Computed values

TiI4* on Al3Ti(110) (Al-terminated) with 6.4 I per nm² pre-adsorbed, surface cell area 1.4 nm² by rev-vdW-DF2 (remark: this method missed its lab check on clean surfaces; the layer has a lower arrangement that the search missed; it binds differently on the clean surface) => ΔΔE_ads vs. clean surface (positive = weaker binding) 1.84 eV
chd adsorbed on Ru(0001) precovered with 1.3 cod per nm², 1.59 nm² cell, chd: 1,3-cyclohexadiene, cod: 1,5-cyclooctadiene by optB88-vdW//rev-vdW-DF2 (remark: the same calculation in rev-vdW-DF2 missed its lab check on clean surfaces; an adsorbed state may be short-lived; the clean surface's cell may differ in width) => ΔΔE_ads vs. clean surface (positive = weaker binding) 0.34 eV
Ni(CO)$_{4}$* on Ni/Si-terminated NiSi(111) precovered with 5.2 Cl*/nm², 1.16 nm² surface supercell by rev-vdW-DF2 (remark: this method missed its lab check on clean surfaces; an adsorbed state may be short-lived; it binds differently on the clean surface) => ΔΔE_ads vs. clean surface (positive = weaker binding) 0.79 eV
Rh(C$_{2}$H$_{4}$)$_{2}$(O2C5H7) adsorbed on CO-precovered Rh(211) at 7.3 CO nm⁻², 1.78 nm² cell, acac: acetylacetonate by r2SCAN+rVV10//rev-vdW-DF2 (remark: the same calculation in rev-vdW-DF2 missed its lab check on clean surfaces; the slab's lower magnetic state isn't used; it binds differently on the clean surface) => ΔΔE_ads vs. clean surface (positive = weaker binding) 1.27 eV
Al(CH$_{3}$)$_{2}$ on Al/Sc-terminated Al$_{3}$Sc(111) with preadsorbed acac (2.5 nm⁻²), 2.03 nm² cell, acac: acetylacetonate by r2SCAN+rVV10//rev-vdW-DF2 (remark: the same calculation in rev-vdW-DF2 missed its lab check on clean surfaces; the clean surface's cell may differ in width; it binds differently on the clean surface) => ΔΔE_ads vs. clean surface (positive = weaker binding) -0.09 eV
SiH$_{3}$Cl(ads) on NbSi$_{2}$(10$\bar{1}$2) with Si termination and a precoverage of 13.7 Si/nm², 1.53 nm² surface supercell by rev-vdW-DF2 (remark: this method missed its lab check on clean surfaces; an adsorbed state may be short-lived; the layer has a lower arrangement that the search missed; it binds differently on the clean surface) => ΔΔE_ads vs. clean surface (positive = weaker binding) 0.61 eV
N$_{2}$O(ads) on Cl-precovered Ir(111) with an Cl areal density of 7.8 × 10^14 cm⁻², 1.03 nm² surface supercell by RPBE//rev-vdW-DF2 (remark: the same calculation in rev-vdW-DF2 missed its lab check on clean surfaces; the search may have missed a lower arrangement of the layer; it binds differently on the clean surface) => ΔΔE_ads vs. clean surface (positive = weaker binding) -0.20 eV
MoCl$_{4}$ adsorbed on Si-terminated tetragonal MoSi$_{2}$(112) precovered with 6.5 CH$_{3}$ per nm², 1.24 nm² surface supercell by RPBE//rev-vdW-DF2 (remark: the same calculation in rev-vdW-DF2 missed its lab check on clean surfaces; the surface itself rearranges; the layer rearranges into a higher form than its reference, and a lower one may exist; it may split as it lands; the layer has a lower arrangement that the search missed; may include a further rebuilding of the surface) => ΔΔE_ads vs. clean surface (positive = weaker binding) 3.18 eV
Si$_{3}$H$_{8}$ on CoSi(100) (Co/Si termination) precovered by N,N′-diisopropylacetamidinate at 1.3 per nm², 1.56 nm² cell, iPr-amd: N,N'-diisopropylacetamidinate by rev-vdW-DF2 (remark: this method missed its lab check on clean surfaces; an adsorbate has partly split; an adsorbed state may be short-lived; it may split as it lands; the clean surface's cell may differ in width) => ΔΔE_ads vs. clean surface (positive = weaker binding) 0.28 eV
Cu(hfac)(cod) adsorbed on Al-terminated θ-CuAl2(001) precovered with 21.9 Cu per nm², 1.83 nm² cell, cod: 1,5-cyclooctadiene, hfac: hexafluoroacetylacetonate by optB88-vdW//rev-vdW-DF2 (remark: the same calculation in rev-vdW-DF2 missed its lab check on clean surfaces; the surface itself rearranges; the layer rearranges into a lower form than its reference; an adsorbed state may be short-lived; it may split as it lands; a bond is so stretched that an adsorbate may be little more than its pieces; the layer is metastable; the clean surface was searched harder than the layer) => ΔΔE_ads vs. clean surface (positive = weaker binding) 1.08 eV
SiHCl3 adsorbed on Si-terminated CoSi2(111) precovered with 3.4 (EtCp) per nm², 1.49 nm² cell by rev-vdW-DF2 (remark: this method missed its lab check on clean surfaces; the layer has a lower arrangement that the search missed; the clean surface's cell may differ in width) => ΔΔE_ads vs. clean surface (positive = weaker binding) -0.03 eV
SiH$_{2}$CH$_{3}$ adsorbed on Si-terminated tetragonal WSi$_{2}$(112) precovered with 4.8 CH$_{3}$ per nm², 1.24 nm² surface supercell by rev-vdW-DF2 (remark: this method missed its lab check on clean surfaces; the surface itself rearranges; an adsorbed state may be short-lived) => ΔΔE_ads vs. clean surface (positive = weaker binding) 0.72 eV